Simulation summary

gaseous CrCp2, name: bis(cyclopentadienyl)chromium | ωB97X-D3(BJ) | zero point energy (ZPE) 4.603 eV
gaseous Si(O)H⁻, singlet, anion of: hydridooxosilicon | ωB97X-D3(BJ) | zero point energy (ZPE) 0.214 eV
gaseous WBr, name: tungsten monobromide | ωB97X-D3(BJ) | zero point energy (ZPE) 0.017 eV | vibrational constant ωe 268 1/cm
gaseous Si(OMe)3(OPh)⁺, doublet, cation of: trimethoxy(phenoxy)silane | ωB97X-D3(BJ) | zero point energy (ZPE) 6.144 eV
gaseous MgH⁻, singlet, anion of: magnesium monohydride | ωB97X-D3(BJ) | zero point energy (ZPE) 0.067 eV | vibrational constant ωe 1077 1/cm
gaseous YH2(OH)⁻, doublet, anion of: dihydrido(hydroxo)yttrium | ωB97X-D3(BJ) | zero point energy (ZPE) 0.540 eV | smallest harmonic wavenumber 186 1/cm | highest ν_harm 4022 1/cm
gaseous BH(NEtMe), name: (ethylmethylamido)hydridoboron | ωB97X-D3(BJ) | zero point energy (ZPE) 3.349 eV
gaseous CuEt, name: ethylcopper | ωB97X-D3(BJ) | zero point energy (ZPE) 1.750 eV | smallest harmonic wavenumber 216 1/cm | highest ν_harm 3126 1/cm
gaseous GeOBr2⁺, doublet, cation of: dibromooxogermanium | ωB97X-D3(BJ) | zero point energy (ZPE) 0.120 eV
gaseous WO2Br, name: bromodioxotungsten | ωB97X-D3(BJ) | zero point energy (ZPE) 0.183 eV
gaseous PMe2(NHtBu), name: (tert-butylamino)dimethylphosphine | ωB97X-D3(BJ) | zero point energy (ZPE) 5.870 eV
gaseous ZrHCl⁺, doublet, cation of: chlorohydridozirconium | ωB97X-D3(BJ) | zero point energy (ZPE) 0.167 eV
gaseous ZrCpF3, name: (cyclopentadienyl)trifluorozirconium | ωB97X-D3(BJ) | zero point energy (ZPE) 2.487 eV
gaseous SnH3Cl⁻, doublet, anion of: chlorotrihydridotin | ωB97X-D3(BJ) | zero point energy (ZPE) 0.500 eV | smallest harmonic wavenumber 180 1/cm | highest ν_harm 1810 1/cm
gaseous MoSCl⁻, quintet, anion of: chlorosulfidomolybdenum | ωB97X-D3(BJ) | zero point energy (ZPE) 0.055 eV
gaseous AsI2, name: arsenic diiodide | ωB97X-D3(BJ) | zero point energy (ZPE) 0.038 eV
gaseous FeBr(CO)4⁺, singlet, cation of: bromotetracarbonyliron | ωB97X-D3(BJ) (remark: a ground state's spin is unsure) | zero point energy (ZPE) 0.961 eV
gaseous NbFCl4⁺, doublet, cation of: tetrachlorofluoroniobium | ωB97X-D3(BJ) | zero point energy (ZPE) 0.217 eV | smallest harmonic wavenumber 17 1/cm | highest ν_harm 758 1/cm
gaseous Co(CO)(NO)(PF3)⁺, doublet, cation of: carbonyl(nitrosyl)(trifluorophosphine)cobalt | ωB97X-D3(BJ) | zero point energy (ZPE) 0.698 eV
gaseous IrOF2⁻, triplet, anion of: difluorooxoiridium | ωB97X-D3(BJ) | zero point energy (ZPE) 0.163 eV
gaseous Si(SiH3)Cl⁻, doublet, anion of: chloro(silyl)silicon | ωB97X-D3(BJ) | zero point energy (ZPE) 0.693 eV | smallest harmonic wavenumber 116 1/cm | highest ν_harm 2121 1/cm
gaseous MnO3⁺, triplet, rearranged, cation of: manganese trioxide | ωB97X-D3(BJ) | zero point energy (ZPE) 0.200 eV
gaseous Mg(vinyl)2, name: divinylmagnesium | ωB97X-D3(BJ) | zero point energy (ZPE) 2.238 eV
gaseous TaCl5⁺, doublet, cation of: tantalum pentachloride | ωB97X-D3(BJ) | zero point energy (ZPE) 0.184 eV | smallest harmonic wavenumber 21 1/cm | highest ν_harm 475 1/cm